Simulation summary

Task: estimate the r2SCAN+rVV10 result for Li9SrPd3 (space group C2/m).
Answer: calculated density 3.38 g/cm³, ΔE vs. competing phases 8 meV atom⁻¹, cohesive energy 2.53 eV atom⁻¹ and N(EF) 0.33 per eV per atom